Sc3PdGa5 (space group P-62m) by r²SCAN → interband part of Im ε(ω) at a photon energy of 0.5 eV 23, interband part of Im ε(ω) at a photon energy of 0.75 eV 36, interband part of Im ε(ω) at a photon energy of 1 eV 26, interband part of Im ε(ω) at a photon energy of 1.25 eV 23, interband part of Im ε(ω) at a photon energy of 1.5 eV 22, interband part of Im ε(ω) at a photon energy of 2 eV 29
MgPd8Cu2 (space group #12) by r²SCAN → stiffness matrix element C11 243 GPa, stiffness matrix element C12 149 GPa, stiffness matrix element C13 101 GPa, stiffness matrix element C22 206 GPa, stiffness matrix element C23 141 GPa, stiffness matrix element C33 247 GPa